Simulation summary

compound; symmetry; system; functional; remark; result
normal spinel magnesium aluminium oxide; -; silicon substitutional on magnesium (SiMg); r2SCAN; this charge state isn't settled; "Bader charge of the Si atom (defect charge +2) 3.30 e; Bader charge of the Si atom (defect charge 0) 1.80 e"
Si_Ru in an amorphous Al2O3 stack between Ru(0001) electrodes; -; at interface 1 in the electrode's terminating plane, bound to 1 O + 9 Ru, defect density 10.5×10¹³ per cm²; HSE06; "one site in one model; run without spin"; Bader charge of the Si atom 1.16 e
InAl3P4; P-43m; Si on In's site, an ordered alloy; r2SCAN; -; Bader charge of the Si atom (defect charge +1) 2.05 e
ordered Ga0.75Al0.25P; P-43m; silicon substitutional on gallium (SiGa), alloy with an ordered atomic arrangement; r2SCAN; -; Bader charge of the Si atom (defect charge +1) 2.07 e